RPBE//rev-vdW-DF2 gives the elementary step SiFN(CH$_3$)$_2$* + * → SiN(CH$_3$)$_2$* + F* on C54-TiSi$_2$(111) with Si termination an activation energy (E$_a$) relative to the adsorbed reactant state of 0.65 eV.
RPBE//rev-vdW-DF2 gives titanium–ligand bond scission Ti(CH$_3$CH(CH$_3$)O)* → Ti* + CH$_3$CH(CH$_3$)O* on N/Ti-terminated TiN(100) an activation energy (E$_a$) relative to the adsorbed reactant state of 1.48 eV.